DFT results

formula  symmetry  case  method  mean atomic volume [Å^3/atom]
RhIn3  P42/mnm  at 4 GPa  DFT-r2SCAN  21.4
tetragonal AgAuGa2Se4  No. 82  uniaxially strained by +1.5% along [100]  DFT-HSE06  24.9